According to DFT-r2SCAN, the μ-Ta₇Ni₆ (101̄1) surface (12.5 Å thick) has a density of states within about 0.2 eV of the Fermi level of 1.008 states/eV per atom. At the DFT-HSE06 level, the (001) surface of Hf2TiC2 (space group C2/m) (5.9 Å film) shows a density of states within about 0.2 eV of the Fermi level of 0.329 states/eV per atom. At the DFT-r2SCAN level, a slab model of the (100) surface of Ti₂In₅ (roughly 10 Å in thickness, outermost In sites occupied by Ga) shows a density of states within about 0.2 eV of the Fermi level of 0.628 states/eV per atom, a spin polarisation near the Fermi level of 14.27 % and a largest spin moment on one atom of 1.129 μB. According to TASK, the (110) surface of MgMnRhPt (space group F-43m) (6.5 Å film) has a density of states within about 0.2 eV of the Fermi level of 0.554 states/eV per atom, a spin polarisation near the Fermi level of 26.42 % and a largest spin moment on one atom of 4.295 μB. At the DFT-r2SCAN level, the (001) surface of CoPt2 (space group Cmcm) (3.8 Å film) shows a density of states within about 0.2 eV of the Fermi level of 0.981 states/eV per atom, a spin polarisation near the Fermi level of -53.81 % and a largest spin moment on one atom of 2.294 μB. According to DFT-HSE06, the orthorhombic TiV₅ (100) surface (space group Cmmm) (4.3 Å thick) has a density of states within about 0.2 eV of the Fermi level of 0.731 states/eV per atom. According to DFT-PBEsol, a slab model of the (100) surface of V₂MnPd₈ (about 13 Å thick, orientation given in the ordered crystal's axes, with silver in place of the outermost palladium) (remark: doubtful) has a density of states within about 0.2 eV of the Fermi level of 1.052 states/eV per atom, a spin polarisation near the Fermi level of 21.55 % and a largest spin moment on one atom of 3.900 μB. At the DFT-r2SCAN level, the hexagonal TmPtP (112̄0) surface (space group P6̄m2) (4.1 Å thick) shows a density of states within about 0.2 eV of the Fermi level of 1.061 states/eV per atom, a spin polarisation near the Fermi level of -71.44 % and a largest spin moment on one atom of 1.545 μB. At the HSEsol level, the (11-20) surface of AuIn2Sn2Sb (space group R-3m) (8.1 Å film) shows a density of states within about 0.2 eV of the Fermi level of 0.480 states/eV per atom. According to DFT-r2SCAN, the rhombohedral BaNiCu₂ (112̄0) surface (space group R3m) (10.4 Å thick) has a density of states within about 0.2 eV of the Fermi level of 0.536 states/eV per atom. According to WC, the (11-20) surface of InAl2 (space group P-3m1) (7.5 Å film) (remark: doubtful) has a density of states within about 0.2 eV of the Fermi level of 0.444 states/eV per atom. At the DFT-PBEsol level, the tetragonal Ta₄CoSi (100) surface (space group I422) (12.2 Å thick) shows a density of states within about 0.2 eV of the Fermi level of 0.886 states/eV per atom. At the TM level, a slab model of the (110) surface of Mg₂AuAg (roughly 9 Å in thickness, outermost Ag sites occupied by Cu) (remark: doubtful) shows a density of states within about 0.2 eV of the Fermi level of 0.361 states/eV per atom. According to DFT-r2SCAN, trigonal Hf₃TiBi₂P₂ (space group P3m1) has a density of states within about 0.2 eV of the Fermi level of 0.280 states/eV per atom. At the TM level, tetragonal FeIr₂Rh (space group I4/mmm) shows a density of states within about 0.2 eV of the Fermi level of 0.895 states/eV per atom, a mean Fermi velocity of 3.984 10⁵ m/s, a spin polarisation near the Fermi level of -2.30 % and a largest spin moment on one atom of 2.836 μB. At the DFT-HSE06 level, the (0001) surface of RhPd3As8 (space group R-3) (6.9 Å film) (remark: doubtful: the cells may differ in a second way, such as a distortion that only some of them made, so their differences needn't come from the stated change) shows a density of states within about 0.2 eV of the Fermi level of 0.370 states/eV per atom. At the DFT-PBEsol level, the (110) surface of Pd5Ge (space group C2/m) (13.3 Å film) shows a density of states within about 0.2 eV of the Fermi level of 0.704 states/eV per atom. According to HSEsol, the tetragonal CaIr₂Zn₄ (101) surface (space group I4/mmm) (12.3 Å thick) has a density of states within about 0.2 eV of the Fermi level of 0.390 states/eV per atom. According to DFT-r2SCAN, the tetragonal MnGaGe (001) surface (space group I4/mmm) (5.7 Å thick) has a density of states within about 0.2 eV of the Fermi level of 0.385 states/eV per atom, a spin polarisation near the Fermi level of 38.19 % and a largest spin moment on one atom of 3.689 μB. According to optB88-vdW, a slab model of the (101̄0) surface of Mg₅Cu (approximately 9 Å in thickness, {11-20}-oriented in the parent hexagonal frame, zinc in place of the outermost magnesium) (remark: doubtful) has a density of states within about 0.2 eV of the Fermi level of 0.414 states/eV per atom. According to DFT (LDA), the tetragonal YCuBi₂ (100) surface (space group P4/nmm) (9.0 Å thick) has a density of states within about 0.2 eV of the Fermi level of 0.467 states/eV per atom. At the DFT-HSE06 level, a (001) film of Y2Pt6Al (about 12 Å thick (on the ordered crystal's own axes), with Pd for the outermost Pt) shows a density of states within about 0.2 eV of the Fermi level of 0.284 states/eV per atom. At the DFT-HSE06 level, the tetragonal Ti₂NbSb (110) surface (space group P4/mmm) (12.2 Å thick) shows a density of states within about 0.2 eV of the Fermi level of 0.575 states/eV per atom. According to DFT (LDA), the orthorhombic V₅Co (010) surface (space group Cmmm) (6.1 Å thick) has a density of states within about 0.2 eV of the Fermi level of 1.567 states/eV per atom.